1. C20H20S2 (P-1), at 2 GPa: HSE06+D3 (remark: doubtful) electron effective mass 2.28 mₑ
2. In2NaBr3 (C2/c), C2 order with 56% unlike pairs: LDA electron effective mass 0.39 mₑ